First-principles data

crystal  symmetry  system  method  remark  result
HfAuIn  P-6m2  Al substituting for In, 1 in 12  DFT (PBEsol)  doubtful  electronic density of states near the Fermi level (within about 0.4 eV) 0.475 states/eV per atom
cubic CsRb2CrF6  Fm-3m, no. 225  -  vdW-DF  doubtful: it includes the strain energy of another functional's geometry  energy relative to the composition-weighted average of Rb3CrF6 and Cs3CrF6 in their Fm-3m forms 46.48 meV atom⁻¹
cubic TaCo2  Fd-3m, no. 227  Pd-on-Ta substitution, substitution level 1/8  DFT (PBEsol)  -  substitutional energy 0.21 eV
(001) monoclinic gallium niobate surface  P2/c, no. 13  d_slab = 12.4 Å  HSE06 hybrid DFT  -  mean distance to the closest neighbouring atom 1.888 Å; geometric slab thickness excluding atomic radii 11.52 Å; shortest interatomic distance d_min 1.798 Å
rhombohedral Hf2C  R-3m, no. 166  -  WC  -  electronic density of states near the Fermi level (within about 0.2 eV) 0.569 states/eV per atom; average Fermi velocity 3.869 10⁵ m/s
orthorhombic CoPd2Pt2Ni4  Imm2, no. 44  -  LDA (VWN)  doubtful: it includes the strain energy of another functional's geometry  energy relative to the composition-weighted average of CoPt4Ni4 and CoPd4Ni4 in their I4/mmm forms -5.992 meV atom⁻¹
TiNi5Si  P4/mmm  Ag substituting for Ni (12-fold site), 1 in 20  optB86b-vdW  -  electronic density of states near the Fermi level (within about 0.4 eV) 0.584 states/eV per atom
orthorhombic Ti4BN2  Cmcm, no. 63  Se-on-B substitution, substitution level 1/6  HISS  -  electronic density of states near the Fermi level (within about 0.4 eV) 0.268 states/eV per atom